Ru(0001) (clean), band of the symmetric Ru-F stretch of F bonded to three Ru (one mode per cell) at the reacting site before the step F* + BF2* → BF3 (earlier: BF3 dissociates at its bond to F), in-plane cell area of 1.0 nm² / GGA-PBEsol (remark: not checked against measurements) / infrared intensity (per cell, field normal to the surface): 4.7 km/mol
isolated neutral C–Sc diatomic system, zero of energy at infinitely separated atoms, lowest electronic state obtained / scalar-relativistic Hartree-Fock (remark: not checked against measurements) / interaction energy (0.1 Å apart): 9332.3 eV / interaction energy (0.125 Å apart): 6561.8 eV / interaction energy (0.15 Å apart): 4851.2 eV / interaction energy (0.2 Å apart): 2879.4 eV / interaction energy (0.25 Å apart): 1817.0 eV / interaction energy (0.3 Å apart): 1203.0 eV
clean GaN(10-10) slab, N atom (in C6H18HfN3; bonded to 2 C and Hf, and to Ga of the surface; one of 2 alike) of the adsorbed product of the step Hf(NMe2)4 → Hf(NMe2)3* + NMe2*, at a coverage of 1.01/nm² / HSE06 ΔSCF on r2SCAN+rVV10 geometries (remark: not checked against measurements; the product may have lower forms) / core-level N 1s binding-energy shift (relative to N bonded to 2 C and Hf in gaseous Hf(NMe2)4): 1.01 eV
low-density a-InGaZnO4 (ρ = 5.53 g/cm³), O atom (bonded to 2 In and 2 Zn; 2.70 Å from the defect) at an O vacancy (charge +2; the missing O was bonded to 2 Ga and 3 Zn; nearest metals Zn at 2.1 Å, Ga at 2.2 Å, Zn at 2.4 Å, Zn at 2.4 Å and Ga at 2.8 Å) / LAK on r2SCAN geometries (remark: such values missed their lab check; a learned potential made the glass; includes a lasting rearrangement of the glass) / quadrupole coupling C_Q of ¹⁷O: 4.09 MHz
W in place of one Si atom 5.1 Å below the Si-terminated C49-TiSi2(021) surface, axes a < c < b / rev-vdW-DF2 (remark: the real surface would probably be partly covered by its own adatoms) / height of W above the clean surface's top atoms: -5.00 Å / displacement of W from the lattice site: 0.09 Å / distance from W to the nearest Si: 2.56 Å / distance from W to the nearest Ti: 2.68 Å / Bader charge of W: -0.17 e / largest displacement of a host atom: 0.29 Å
4H-SiC (space group P63mc), Mn on Si's site, on the hexagonal site of Si, net spin 4 μB at charge -1 and 5 μB at charge -2 / HSE / transition level above valence band (-1/-2): 2.09 eV / transition level below conduction band (-1/-2): 1.05 eV
an O vacancy near the interface of amorphous HfO2 on amorphous In3GaZn2O8, 0.8 Å into the amorphous HfO2 from interface 1, total charge +2, reaction: H in the O vacancy + H on a nearby anion → the vacancy + H2 / r²SCAN (remark: one path at one site in one model; the reactants have a lower arrangement; only H's modes are counted, with one too many at the saddle; not checked against measurements) / zero-point correction to the forward barrier (with hydrogen): 0.010 eV / zero-point correction to the forward barrier (with deuterium): 0.007 eV / zero-point correction to the reverse barrier (with hydrogen): 0.034 eV / zero-point correction to the reverse barrier (with deuterium): 0.024 eV / zero-point correction to the reaction energy (with hydrogen): -0.024 eV / zero-point correction to the reaction energy (with deuterium): -0.017 eV
rutile GeO2 (space group P42/mnm), N on O's site, charge +2, spin 1/2, about C1 symmetry, nucleus: O with 3 Ge at 1.84 to 1.90 Å, 2.47 Å from the atom with the most spin / HSE (remark: this charge is never the stable one) / isotropic ¹⁷O hyperfine coupling a: 0.41 MHz / axial ¹⁷O hyperfine coupling b (A∥ = a + 2b): -2.71 MHz / quadrupole coupling eQVzz/h of ¹⁷O: 7.75 MHz / field-gradient asymmetry η: 0.26 / net spin on the atom (in its Voronoi cell): 0.014 electrons / net p spin on the atom (in its PAW sphere): 0.012 electrons